Simulation summary

Compound & Symmetry & System & Theory & Remark & Result \\
\hline
monoclinic Ag$_4$Zr & C2/m, No. 12 & - & r2SCAN+D3(BJ) & - & density of states within about 0.4 eV of the Fermi energy 0.414 states/eV per atom \\
MgCu2SiS2Se2 & Fmm2 & (110) surface, 11.0 Å film & r2SCAN meta-GGA & - & mean nearest-neighbour (NN) spacing 2.244 Å; film thickness measured between the outermost atomic centers 10.81 Å; shortest interatomic distance d$_{min}$ 2.037 Å \\
LaNi2Ga & - & (10-10) film, about 11 Å thick (on the ordered crystal's own axes) & DFT (PBEsol) & - & work function 3.5 eV \\
rhombohedral Ga$_4$Ag$_2$PdBa (10-10) & R-3m, No. 166 & 5.1 Å thick film & r2SCAN meta-GGA & - & mean nearest-neighbour (NN) spacing 2.676 Å; film thickness measured between the outermost atomic centers 4.853 Å; shortest interatomic distance d$_{min}$ 2.463 Å \\
rhombohedral Ag$_3$Rb$_2$FrAs$_2$ & R-3m, No. 166 & selenium on the arsenic site (SeAs), 1-in-8 replacement & mBEEF & doubtful & ΔE$_{sub}$ 0.1 eV \\
orthorhombic WNb$_{11}$ (001) & Immm, No. 71 & 9.8 Å thick film & DFT (PBEsol) & - & surface energy 2.6 J/m^2 \\
rhombohedral AlInTe$_3$ & R3m, No. 160 & gallium on the aluminum site (GaAl), 1-in-7 replacement & DFT-LDA & - & density of states within about 0.4 eV of the Fermi energy 0.164 states/eV per atom \\
Ag4SiSe4 & Cm & (010) surface, 13.2 Å film & r2SCAN meta-GGA & - & mean nearest-neighbour (NN) spacing 2.439 Å; film thickness measured between the outermost atomic centers 12.85 Å; shortest interatomic distance d$_{min}$ 2.241 Å \\
orthorhombic ZnMg$_2$O$_3$ (010) & Cmmm, No. 65 & 19.1 Å thick film & r2SCAN meta-GGA & - & E$_{vac}$ − E$_{VBM}$ 4.5 eV \\
IrIn2BiO8 & Cmmm & (010) surface, 3.5 Å film & optB88-vdW & not the ground state & E$_{vac}$ − E$_{VBM}$ 5.9 eV \\
monoclinic Au$_2$MgO$_4$ & C2/c, No. 15 & neutral antisite magnesium on the gold sublattice (MgAu), 28-site supercell & DD-r2SCANH & doubtful & total spin moment per cell 0.250 μB; largest atomic spin magnetic moment 0.053 μB \\
tetragonal Ni$_4$ScAs$_2$ & P4$_2$/mnm, No. 136 & - & HSEsol & - & density of states within about 0.4 eV of the Fermi energy 0.484 states/eV per atom \\
monoclinic Rh$_2$IrCoTi$_2$ & P2/c, No. 13 & - & HSEsol & - & density of states within about 0.4 eV of the Fermi energy 0.484 states/eV per atom \\
trigonal Zn$_2$Cd$_2$SSe$_3$ & P3m1, No. 156 & bismuth on the selenium site (BiSe) (next to 4 Zn), 1-in-12 replacement & r2SCAN+D3(BJ) & doubtful: the moment doesn't fit the electron count, so bands are partly filled on this k-mesh & theoretical largest spacing between adjacent energy levels near the Fermi level 0.378 eV; theoretical energy separation between the highest filled and lowest empty states 0.000 eV \\
tetragonal Al$_2$BaS$_4$ (100) & I422, No. 97 & 3.8 Å thick film & HSEsol+SOC & doubtful: it includes the strain energy of another functional's geometry & surface energy 0.3 J/m^2 \\
monoclinic AgNCO & P2$_1$/m, No. 11 & beryllium on the nitrogen site (BeN), 1-in-12 replacement & HSE06+D3(BJ) & doubtful & theoretical largest spacing between adjacent energy levels near the Fermi level 1.272 eV \\
trigonal Mg$_2$SiO$_4$ & P-3m1, No. 164 & rhodium on the magnesium site (RhMg) (site 1 of 2), 1-in-12 replacement & MS2 & doubtful: it includes the strain energy of another functional's geometry & ΔE$_{sub}$ 6.3 eV \\
orthorhombic CrW$_2$ (001) & Cmcm, No. 63 & 4.3 Å thick film & MS-PBEl & - & density of states within about 0.2 eV of the Fermi energy 1.076 states/eV per atom \\
triclinic SnNi$_8$As$_2$ (001) & P-1, No. 2 & 18.0 Å thick film & r2SCAN meta-GGA & - & work function 4.8 eV \\
trigonal ZnCdTe$_2$ & P3m1, No. 156 & vanadium on the zinc site, 1-in-9 replacement & HSE06 hybrid DFT & doubtful & theoretical largest spacing between adjacent energy levels near the Fermi level 1.118 eV \\
cubic AlCuRhSc (110) & F-43m, No. 216 & 6.5 Å thick film & DFT-LDA & - & density of states within about 0.2 eV of the Fermi energy 0.643 states/eV per atom \\
trigonal Ag$_2$SrSeTe & P3m1, No. 156 & neutral strontium monovacancy (VSr), 30-atom cell, chemical potentials of the pure elements & DFT-LDA & doubtful: it includes the strain energy of another functional's geometry & energy of formation 5.2 eV \\
monoclinic HfSe$_3$ & P2$_1$/m, No. 11 & copper on the selenium site (CuSe) (site 1 of 3), 1-in-24 replacement & rVV10 & doubtful & ΔE$_{sub}$ 0.5 eV \\
rhombohedral PtSrO$_3$ (11-20) & R-3, No. 148 & 8.3 Å thick film & HSE06 hybrid DFT & - & E$_{vac}$ − E$_{VBM}$ 5.5 eV \\